Calculations on Ca6Al2O (space group C2/m) with HSE06 hybrid DFT yield a density of states within about 0.4 eV of the Fermi level of 0.576 states/eV per atom.

With r2SCAN meta-GGA, we obtain for the (001) surface of As1 Ga1 Na1 (space group C2/m) (t_film = 7.1 Å) an ionization energy of 3.2 eV.

Calculations on the (11-20) surface of As1 Au1 Ca1 (space group P-6m2) (t_film = 15.2 Å) with HSE06 hybrid DFT yield a density of states within about 0.2 eV of the Fermi level of 0.170 states/eV per atom.

With GGA-PBEsol, we obtain for a substitutional scandium impurity at the calcium site (Sc_{Ca}) in Ca1 In2 Pd4 Y1 (space group P-6m2) (on 1 of 4 sublattice sites) a density of states within about 0.4 eV of the Fermi level of 0.530 states/eV per atom.

With GGA-PBEsol, we obtain for Cu1 La1 O3 (space group Ama2) an elastic Debye temperature of 415.6 K.

Calculations on neutral antisite zinc on the arsenic sublattice (Zn_{As}) (5-fold site) in As3 Ba2 Pd4 Zn1 (space group P-4m2) (30-atom supercell) with HSE06 hybrid DFT yield a density of states within about 0.4 eV of the Fermi level of 0.340 states/eV per atom.

With r²SCAN+D3(BJ), we obtain for As1 P3 Sc8 Se4 (space group R-3m) (remark: doubtful: it includes the strain energy of another functional's geometry) an energy of formation of -1.9 eV/atom.

Calculations on the (100) surface of Cd1 Mg1 S2 (space group Pna21) (t_film = 3.5 Å) with HSEsol yield an ionization energy of 6.8 eV.

Calculations on a neutral vacant zinc site (Va_{Zn}) in Ga2 Y1 Zn1 (space group P4/mmm) (32-atom cell, chemical potentials of the pure elements) with HSE06 hybrid DFT (remark: doubtful: it includes the strain energy of another functional's geometry) yield a defect formation energy of 1.1 eV.

With HSE06 hybrid DFT, we obtain for Au2 Ba1 Sn1 (space group R-3m) (remark: doubtful: it includes the strain energy of another functional's geometry) an energy of formation of -0.6 eV/atom.

With r²SCAN+rVV10, we obtain for the (110) surface of Ag1 Hf1 In1 Pd1 (space group F-43m) (t_film = 11.6 Å) a calculated band gap of 0.0 eV.

Calculations on CaAuPb2 (space group P4/nmm) with PET-OMat-S (machine-learned potential) (remark: doubtful: it relaxed to a cell whose proportions differ from the given one's by over 8%) yield a volume of 27 Å³/atom.

With rev-vdW-DF2, we obtain for a neutral vacant lanthanum site (Va_{La}) in La3 Mg1 O1 (space group Pm-3m) (40-atom cell, chemical potentials of the pure elements) (remark: doubtful: it includes the strain energy of another functional's geometry) a defect formation energy of 1.8 eV.

With LAK, we obtain for the (110) surface of Ge1 Si3 (space group I-42d) (d_slab = 15.5 Å, hydrogen termination) an ionization energy of 4.8 eV.

Calculations on the (110) surface of Co2 Pd1 Pt1 (space group P4/mmm) (t_film = 5.6 Å) with HSE06 hybrid DFT (remark: doubtful: the cells may be in different spin or electronic states, so their differences needn't come from the stated change) yield a work function of 4.6 eV.

With GGA-PBEsol, we obtain for a (010) film of Sc5HfZn6 (about 14 Å thick ({110} on the underlying cubic axes), with Y for the outermost Sc) a calculated band gap of 0.0 eV.

Calculations on Bi2 Ca6 Pd1 (space group P-62m) with r2SCAN meta-GGA yield a density of states within about 0.2 eV of the Fermi level of 0.636 states/eV per atom.

With r2SCAN meta-GGA, we obtain for a substitutional germanium impurity at the sulfur site (Ge_{S}) in stannite copper cadmium tin sulphide (on 1 of 16 sublattice sites) (remark: doubtful: the moment doesn't fit the electron count, so bands are partly filled on this k-mesh) a net spin moment of the cell of 0.667 μB and a largest spin moment on one atom of 0.124 μB.

Calculations on the (100) surface of WPtCu (space group P4/nmm) (6.9 Å film) with r2SCAN meta-GGA yield a work function of 4.7 eV.

Calculations on the (110) surface of Al1 O3 V1 (space group P21/m) (t_film = 10.4 Å) with GGA-PBEsol (remark: not the ground state) yield a work function of 4.5 eV.

With HISS, we obtain for the (101) surface of L10 NbIr (t_film = 9.1 Å) (remark: doubtful: it includes the strain energy of another functional's geometry) a surface energy of 2.8 J/m2.

With GGA-PBEsol, we obtain for the (100) surface of Ce1 I4 Sr1 (space group C2/c) (t_film = 4.2 Å) a work function of 3.7 eV.

With r²SCAN+rVV10, we obtain for a neutral vacant antimony site (Va_{Sb}) (next to 2 Se and 4 Te) in a sheet of Sb4 Se1 Te5 (20-atom supercell) a work function of 4.4 eV.

With GGA-PBEsol, we obtain for a substitutional scandium impurity at the hafnium site (Sc_{Hf}) in Fe1 Hf2 V3 (space group R-3m) (on 1 of 8 sublattice sites) a substitution energy of 0.7 eV.

Calculations on a neutral Sn vacancy (next to 1 C) in Sn3Si3CGe5 (space group Cm) (36-atom cell, from the pure elements) with rVV10 (remark: doubtful: it includes the strain energy of another functional's geometry) yield a defect formation energy of 1.3 eV.

Calculations on a neutral Sn interstitial in Y3Pt12Sn (space group P4/mmm) (32-atom cell) with SOGGA11 yield a density of states within about 0.4 eV of the Fermi level of 0.407 states/eV per atom.

Calculations on the (101) surface of Cr1 Pt1 (space group P4/mmm) (t_film = 13.0 Å) with GGA-PBEsol (remark: not the ground state; doubtful) yield a density of states within about 0.2 eV of the Fermi level of 1.079 states/eV per atom.

Calculations on a sheet of cadmium diiodide (space group P-3m1) (4 layers thick) with r²SCAN+D3(BJ) yield a mean electron mass of 0.47 m_e.

With HSE03, we obtain for Tl2CuNiF6 (space group P4/mmm) (remark: not the ground state; doubtful: it relaxed to a cell whose proportions differ from the given one's by over 8%) a density of states within about 0.4 eV of the Fermi level of 0.004 states/eV per atom and a largest spin moment on one atom of 1.812 μB.

Calculations on the (110) surface of In2 O7 V2 (space group C2/m) (t_film = 5.1 Å) with r2SCAN meta-GGA yield a largest spin moment on one atom of 0.163 μB.

Calculations on Fe4 Nb1 Pt5 (space group P4/mmm) with GGA-PBEsol yield an energy of formation of -0.3 eV/atom.

Calculations on the (10-11) surface of Ag1 Pd2 Y4 (space group R-3m) (t_film = 4.2 Å) with HISS (remark: doubtful: it includes the strain energy of another functional's geometry) yield a surface energy of 1.0 J/m2.